First-principles data

InAs–amorphous BaO interface / r2SCAN with hybrid band edges (remark: a learned potential made the glass; this method failed its lab check) / conduction-band edge of BaO above that of InAs 2.774 eV
ZnGeAs1.5P0.5 in I-42d, random alloy / HSE06 / calculated band gap bowing parameter 0.16 eV
intermetallic Sc6InSn in P4/mmm, #123 / GGA-PBEsol / electrical resistivity at 300 K 43.0 μΩ·cm
hafnium titanium oxide (HfTiO4) in P1, #1, neutral point defect Va_Ti, 1a site (0.0, 0.38, 0.24), Ti-rich conditions / r²SCAN / energy of formation 13.90 eV
intermetallic Zr3FeZn2 in Cmmm, #65 / r2SCAN + SOC / Fe orbital moment for magnetization along the b axis 0.036 μB / Fe orbital magnetic moment (spin quantization axis along c) 0.036 μB
Ba3Te2S in P-3m1, #164 / HSE06 + SOC / intrinsic conductivity per unit relaxation time (σ/τ) at T = 900 K 2.3e-05 ×10¹⁸ per Ω m s
manganese ruthenium selenide (MnRuSe2) in P-4m2, #115 / r2SCAN+rVV10 / one-dimensional rms displacement of Mn atoms at 298 K 0.098 Å / one-dimensional rms displacement of Ru atoms at 298 K 0.095 Å / one-dimensional rms displacement of Se atoms at 298 K 0.104 Å
Bi6WO12 in R-3, W on Bi's site, in the growth that favours it most / r2SCAN+rVV10 with HSE06 band edges (remark: further charges may be stable) / formation energy with the Fermi level at midgap 0.96 eV
KTiPSe5 in C2/m, #12 / r2SCAN + SOC (remark: The undoped crystal's own electrons and holes change the coefficient by 10 μV/K or more up to 10¹⁹ per cm³ at 900 K, and the second set's often at heavier doping and lower temperature too. Those values hang on the gap, and on giving electrons and holes the same relaxation time. r2SCAN usually makes a gap too narrow. HSE06 gives these bands a gap of 1.63 eV) / Seebeck coefficient α at 900 K without doping -42 uV/K
tetragonal CsAuBr3 perovskite in I4/mmm, on the r2SCAN+rVV10 structure / G0W0 from r2SCAN / calculated E_gap 0.90 eV; vs lab value: band gap 1.6 eV
intermetallic Pd8Au in I4/mmm, #139 / r²SCAN / principal component of the electric field gradient at the gold site 0.29 ×10²¹ V/m² / asymmetry parameter η of the Au EFG tensor 0.00 / modulus of the gold nuclear quadrupole coupling e²Qq/h 3.88 MHz / highest-frequency Au NQR line 1.94 MHz
LaZrTaIr2 in I-4m2, 193Ir Mössbauer spectrum / r²SCAN / QS(Ir) -3.72 mm/s / principal component of the electric field gradient at the iridium site -23.3 ×10²¹ V/m² / asymmetry parameter η of the Ir EFG tensor 0.46
intermetallic Ni5AuAl4 in P4/mmm, #123, 197Au Mössbauer spectrum / r²SCAN / QS(Au) 0.07 mm/s
NbAuZn in I4mm / r²SCAN / modulus of the gold nuclear quadrupole coupling e²Qq/h 103 MHz / highest-frequency Au NQR line 51.3 MHz
intermetallic Sc4MnZn3 in P4/mmm, #123 / r2SCAN + SOC / MAE/V -0.063 MJ/m³ / E_MCA -0.059 meV per magnetic atom
GdNbO4 in C2/c / r2SCAN + SOC / Gd orbital moment for magnetization along the b axis 0.015 μB / μ_orb of Gd (spins ∥ [0.49 0 1]) 0.014 μB